Computed values

K$_3$F$_2$Br (Immm, No. 71), uniaxial strain ε = +1.5% along [100] by SevenNet-0 (machine-learned potential) => lowest optical phonon at the zone centre (negative if imaginary) 47.93 cm⁻¹
Al4NP3 (Amm2) by PET-OMat-S+D3(BJ) (machine-learned potential) (remark: without LO-TO splitting) => highest zone-center phonon frequency 556 cm⁻¹
Be$_4$Zn$_4$S$_5$Se$_3$ (R3m, No. 160) by PET-OMAD-S (machine-learned potential) => shear modulus (Hill average) 40.78 GPa, Young's modulus (Hill average) 104.0 GPa, elastic constant C11 131.1 GPa, elastic constant C12 52.39 GPa, elastic constant C13 41.28 GPa, elastic constant C33 161.9 GPa
MoAl$_2$ (Cmmm, No. 65) by PBEsol => volume 14.9 Å³ per atom